Calculated properties

1. monoclinic Co1 Ta1 Te2 (space group P2_1/c, no. 14): r2SCAN+D3(BJ) density of states within about 0.4 eV of the Fermi level 0.649 states/eV per atom
2. Co5Al6 (space group Immm), -0.8% uniaxial strain along [100]: r2SCAN-L density of states within about 0.4 eV of the Fermi level 0.438 states/eV per atom
3. Sr5Ga5Pb (space group P-6m2): WC density of states within about 0.4 eV of the Fermi level 0.389 states/eV per atom
4. MnAl2Ga (space group P63/mmc), spins up-up-down-down: LDA density of states within about 0.4 eV of the Fermi level 0.870 states/eV per atom, largest spin moment on one atom 0.694 μB
5. CuCr2Se4 (space group Fd-3m), -2.25% uniaxial strain along [111]: GGA-PBEsol density of states within about 0.4 eV of the Fermi level 0.348 states/eV per atom, spin polarisation near the Fermi level 66.59 %, largest spin moment on one atom 2.754 μB, energy relative to the unstrained cell 2.719 meV/atom, uniaxial stress, positive in tension -1.967 GPa [expt.: unstrained CuCr2Se4 (spinel, Fd-3m): ordered moment = 2.3179 μB (for Cr, 298 K, B site)]
6. orthorhombic Ni1 O4 Zn2 (space group Imma, no. 74): r²SCAN (remark: doubtful: the average over energy may be far from the value at the Fermi level itself, and can even change the other way) density of states within about 0.4 eV of the Fermi level 0.336 states/eV per atom
7. trigonal Nb2 Pt1 S8 Ti1 (space group P3m1, no. 156), under 3 GPa: GFN1-xTB (tight binding) density of states within about 0.4 eV of the Fermi level 0.909 states/eV per atom
8. trigonal Mo3 S2 Sn1 Te6 (space group P3m1, no. 156): LDA density of states within about 0.4 eV of the Fermi level 0.267 states/eV per atom
9. tetragonal Co1 Mo1 Pt6 (space group P4/mmm, no. 123): r²SCAN (remark: not the ground state) density of states within about 0.4 eV of the Fermi level 0.878 states/eV per atom, largest spin moment on one atom 2.093 μB
10. rhombohedral C7 Si2 Sn5 (space group R3m, no. 160): rev-vdW-DF2 density of states within about 0.4 eV of the Fermi level 0.249 states/eV per atom
11. trigonal Cu2 Mg3 P4 Zn2 (space group P-3m1, no. 164), -1.6% uniaxial strain parallel to [11-20]: r²SCAN density of states within about 0.4 eV of the Fermi level 0.054 states/eV per atom, energy relative to the unstrained cell 1.776 meV/atom, uniaxial stress, positive in tension -2.243 GPa
12. In3Ga3PSb5 (space group Pmm2), -1.2% biaxial strain in the (001) plane: LDA density of states within about 0.4 eV of the Fermi level 0.416 states/eV per atom
13. orthorhombic C1 Cr1 N2 Ti2 (space group Fmm2, no. 42), under 4 GPa: r2SCAN+rVV10 density of states within about 0.4 eV of the Fermi level 0.268 states/eV per atom, largest spin moment on one atom 2.258 μB
14. orthorhombic ordered Ta3W0.5Mo0.5 (space group Pmmm, no. 47): GGA-PBEsol density of states within about 0.4 eV of the Fermi level 1.066 states/eV per atom, energy relative to the I4/mmm order -0.502 meV/atom
15. LaCuV2O7Cl (space group P4/mmm), on the lattice of LaCuTa2O7Cl: r²SCAN density of states within about 0.4 eV of the Fermi level 0.304 states/eV per atom, spin polarisation near the Fermi level -36.54 %, largest spin moment on one atom 0.574 μB
16. trigonal ordered Zr0.5Ti0.5C (space group P-3m1, no. 164): HSE density of states within about 0.4 eV of the Fermi level 0.111 states/eV per atom, shear modulus (Hill average) 182.3 GPa, Young's modulus (Hill average) 440.4 GPa, elastic constant C11 493.2 GPa, elastic constant C12 129.2 GPa, elastic constant C13 131.7 GPa
17. Be8HfTi3 (space group Fmmm), on the lattice of Be8HfZr3: r2SCAN-L density of states within about 0.4 eV of the Fermi level 0.706 states/eV per atom
18. orthorhombic Nb5 P6 Ta1 (space group Amm2, no. 38), (100) biaxial strain, ε = -3%: GGA-PBEsol density of states within about 0.4 eV of the Fermi level 0.253 states/eV per atom, energy relative to the unstrained cell 27.40 meV/atom, mean in-plane stress, positive in tension -9.554 GPa
19. CrBiTe2 (space group R-3m): GGA-PBEsol density of states within about 0.4 eV of the Fermi level 0.439 states/eV per atom, shear modulus (Hill average) 9.92 GPa, Young's modulus (Hill average) 27.85 GPa, elastic constant C11 55.00 GPa, elastic constant C12 33.53 GPa, elastic constant C13 34.70 GPa
20. orthorhombic Ru1 Si1 Zr1 (space group Ima2, no. 46): HSE density of states within about 0.4 eV of the Fermi level 0.276 states/eV per atom, energy relative to the P-62m structure -11.80 meV/atom
21. tetragonal Al6 La1 Mn1 (space group P4/mmm, no. 123), spin polarisation off: MS-B86bl density of states within about 0.4 eV of the Fermi level 0.749 states/eV per atom
22. triclinic C8H6N2O2Te4 (space group P-1, no. 2): PBEsol+D3(BJ) density of states within about 0.4 eV of the Fermi level 0.099 states/eV per atom
23. LiO2 (space group Pa-3), at 2.5 GPa: r2SCAN-L density of states within about 0.4 eV of the Fermi level 1.212 states/eV per atom
24. monoclinic Co1 Ni16 Ru1 (space group C2/m, no. 12): HSE12s density of states within about 0.4 eV of the Fermi level 0.239 states/eV per atom, spin polarisation near the Fermi level -17.71 %, largest spin moment on one atom 2.330 μB